First-principles data

PBEsol (partly with r²SCAN force constants) + T-matrix and Boltzmann transport predicts that Sn on Al's site in alpha-Al2O3 (R-3c) (charge +1, no free-carrier scattering, 1e20 defects/cm³, averaged over directions) (remark: the same calculation in r2SCAN missed its lab check on dopants that give free carriers; the defect's scattering is probably a little low) has a LTC at 300 K with a 20 nm boundary MFP of 10.7 W/m·K, a LTC at 300 K with a 100 nm boundary MFP of 16.2 W/m·K and a LTC at 300 K with a 1000 nm boundary MFP of 22.9 W/m·K.
PBEsol (partly with r²SCAN force constants) + T-matrix and Boltzmann transport gives Gd on Si's site in 3C-SiC (F-43m) (charge -1, no free-carrier scattering, 1e20 defects/cm³) (remark: the same calculation in r2SCAN missed its lab check on dopants that give free carriers; the defect's scattering is probably a little low; from a small supercell, whose images affect the defect strongly) a LTC at 300 K with a 20 nm boundary MFP of 29.7 W/m·K, a LTC at 300 K with a 100 nm boundary MFP of 64.1 W/m·K and a LTC at 300 K with a 1000 nm boundary MFP of 96.1 W/m·K.